Simulation summary

At the r2SCAN+rVV10 level, BaAu2SnSe4 (No. 20) shows a hole mass (along c) of 0.36 m_e, a hole mass (along b) of 0.38 m_e and a hole mass (along a) of 0.97 m_e.
According to r2SCAN+rVV10, MnNbTe5 (No. 11) has a quadrupole coupling size (Nb) of 23.4 MHz and a highest NQR line (Nb) of 3.67 MHz.
At the r2SCAN+rVV10 level, BaYAu2Sb2 (P-3m1) shows an absorption of a small sphere in water (400 to 700 nm) of 16 μm²/μm³ and an absorption of a small sphere in water (700 to 1350 nm) of 3.0 μm²/μm³.
At the r²SCAN level, TiSb (Cmcm) shows a resistivity times mean free path along worst axis of 51.4 ×10⁻¹⁶ Ω m².
According to r2SCAN+rVV10, LaBr3 (No. 63) has a mean Bader basin volume (La) of 21.0 Å³ and a mean Bader basin volume (Br) of 33.9 Å³.
According to r2SCAN+rVV10, monoclinic TlGaS2 (C2/c) has an electrons per atom (filled shells, S 3p) of 4.6 and a band centre from the valence band top (filled shells, S 3p) of -2.50 eV.
According to r²SCAN, Ca2NiIrN2 (No. 136) has a nearest neighbours (Ni–N) of 1.75 Å, a nearest neighbours (Ir–N) of 1.87 Å and a nearest neighbours (Ca–N) of 2.54 Å.
According to r²SCAN, Pd4Cu5Ag (No. 123) has an interband ε2 (3 eV) of 9.3 and an interband ε2 (5 eV) of 5.4.